- Ti2BiSb (space group P21): MS2 electronic density of states near the Fermi level (within about 0.4 eV) 0.628 states/eV per atom
- AlB2-type MnB2 (space group P6/mmm), Y substituting for Mn, 1 in 8: HSEsol electronic density of states near the Fermi level (within about 0.4 eV) 0.136 states/eV per atom, spin polarisation in the vicinity of the Fermi level 7.36 %, net magnetic moment of the simulation cell (spin only) 2.515 μ_B, largest on-site spin moment 3.893 μ_B
- Au4InSn2Sb (space group Pmm2): GGA-PBEsol electronic density of states near the Fermi level (within about 0.4 eV) 0.416 states/eV per atom, highest Γ-point phonon frequency of the simulation cell 134.3 1/cm
- Ta2WMoS8 (space group P3m1), neutral molybdenum-on-tantalum antisite (site 1 of 2), 48-atom cell: rVV10 electronic density of states near the Fermi level (within about 0.4 eV) 0.324 states/eV per atom
- Y6RuO12 (space group R-3), neutral interstitial hydrogen atom, 38-atom cell: r²SCAN electronic density of states near the Fermi level (within about 0.4 eV) 0.238 states/eV per atom, spin polarisation in the vicinity of the Fermi level 73.39 %, net magnetic moment of the simulation cell (spin only) 5 μ_B, largest on-site spin moment 1.569 μ_B
- Mo12Ir2PtAl (space group Pmm2), neutral iridium-on-molybdenum antisite (next to 3 Ir, 10 Mo and 1 Pt), 32-atom cell: r2SCAN+D3(BJ)-ATM+SOC electronic density of states near the Fermi level (within about 0.4 eV) 0.796 states/eV per atom
- Ca2Cu3Al (space group P63/mmc): DFT-LDA electronic density of states near the Fermi level (within about 0.4 eV) 0.487 states/eV per atom
- BaSb3 (space group C2/m), Si substituting for Sb (3-fold site), 1 in 24: r²SCAN electronic density of states near the Fermi level (within about 0.4 eV) 0.151 states/eV per atom
- Au3Ag4Sn2 (space group C2/m): HISS electronic density of states near the Fermi level (within about 0.4 eV) 0.254 states/eV per atom
- In3Ga3N5As (space group Cm): r²SCAN electronic density of states near the Fermi level (within about 0.4 eV) 0.070 states/eV per atom
- RuMn3S6 (space group R-3), neutral vacant manganese site (site 1 of 2), 30-atom cell: r²SCAN (remark: not the ground state; doubtful) electronic density of states near the Fermi level (within about 0.4 eV) 0.403 states/eV per atom, spin polarisation in the vicinity of the Fermi level 77.77 %, net magnetic moment of the simulation cell (spin only) 26 μ_B, largest on-site spin moment 4.007 μ_B
- VIn15 (space group Fmm2), middle pair: N12 electronic density of states near the Fermi level (within about 0.4 eV) 0.575 states/eV per atom, spin polarisation in the vicinity of the Fermi level 11.04 %, net magnetic moment of the simulation cell (spin only) 4.818 μ_B, largest on-site spin moment 2.082 μ_B
- Sr2CaAu4Ga3 (space group P-4m2), neutral vacant strontium site, 30-atom cell: HSE electronic density of states near the Fermi level (within about 0.4 eV) 0.405 states/eV per atom
- Sc3ZrO (space group Cm), neutral O vacancy (next to 6 Sc), 30-atom cell: vdW-DF electronic density of states near the Fermi level (within about 0.4 eV) 1.164 states/eV per atom
- americium monoantimonide (AmSb) (space group R-3m), zirconium replacing americium, 1 in 14: GGA-PBEsol (remark: doubtful) electronic density of states near the Fermi level (within about 0.4 eV) 2.134 states/eV per atom
- Ta3WO6 (space group R3), hafnium replacing tantalum (site 3 of 3), 1 in 12: DFT-LDA electronic density of states near the Fermi level (within about 0.4 eV) 0.373 states/eV per atom